DFT results

Formula & Theory & Remark & Dissociation energy at 0 K [eV] \\
\hline
gas-phase dissociation SeH(OiPr)⁺ → Se(OiPr)⁺ + H & ωB97M-V//ωB97X-D3(BJ) & not checked against measurements; the ion is at best metastable & 2.89 \\
the gas-phase dissociation AsOBr2⁻ → AsBr2 + O⁻ & ωB97M-V//ωB97X-D3(BJ) & not checked against measurements & 6.02 \\
gas-phase dissociation AlH(NMe2)2⁻ → Al(NMe2)2⁻ + H & ωB97M-V//ωB97X-D3(BJ) & not checked against measurements; the ion is at best metastable & 2.23 \\
gas-phase dissociation Sn(O)Me⁻ → SnO⁻ + CH3 & ωB97M-V//ωB97X-D3(BJ) & not checked against measurements & 2.21 \\
dissociation of AlCl(NH2)⁻ into Al(NH2) and Cl⁻ in the gas phase & ωB97M-V//ωB97X-D3(BJ) & not checked against measurements & 1.37 \\
gas-phase reaction AsOF⁻ → AsF + O⁻ & ωB97M-V//ωB97X-D3(BJ) & not checked against measurements & 5.29 \\
the gas-phase dissociation MgCp(NCO)⁻ → Mg(NCO) + Cp⁻ & ωB97M-V//ωB97X-D3(BJ) & not checked against measurements & 2.16 \\
NH$_2$⁻ + HfCl(NH$_2$) fragmentation channel of gas-phase HfCl(NH$_2$)$_2$⁻ & ωB97M-V//ωB97X-D3(BJ) & not checked against measurements; the spin-orbit correction may lower a closed shell slightly too much & 4.24 \\
dissociation of BaBr⁻ into Ba and Br⁻ in the gas phase & ωB97M-V//ωB97X-D3(BJ) & not checked against measurements & 1.69 \\
gas-phase dissociation MoO2Cl2(NHMe2)⁺ (in loosely held pieces) → MoOCl2(NHMe2) + O⁺ & ωB97M-V//ωB97X-D3(BJ) & not checked against measurements; a ground state's spin is unsure & 10.48 \\
gas-phase reaction PFBr$_2$⁻ → PBr$_2$ + F⁻ & ωB97M-V//ωB97X-D3(BJ) & not checked against measurements & 3.04 \\
gas-phase dissociation MgCpBr⁻ → MgBr⁻ + Cp & ωB97M-V//ωB97X-D3(BJ) & not checked against measurements & 2.21 \\
the gas-phase dissociation WHCl4⁻ → WCl4 + H⁻ & ωB97M-V//ωB97X-D3(BJ) & not checked against measurements & 4.30 \\
the gas-phase dissociation Si(NH2)(NMe2)2⁺ → Si(NH2)(NMe2) + NMe2⁺ & ωB97M-V//ωB97X-D3(BJ) & not checked against measurements; a ground state's spin is unsure; the ion is taken intact, though it has a lower isomer & 5.64 \\
gas-phase fragmentation [GeCl$_4$(NH$_3$)]⁻ (weakly associated fragments) → [GeCl$_4$]⁻ + NH$_3$ & ωB97M-V//ωB97X-D3(BJ) & not checked against measurements & 0.24 \\
PtI$_3$⁺(g) dissociating from its rearranged geometry to PtI$_2$(g) and I⁺(g) & ωB97M-V//ωB97X-D3(BJ) & not checked against measurements; includes a large, rough spin-orbit shift; a ground state's spin is unsure & 2.82 \\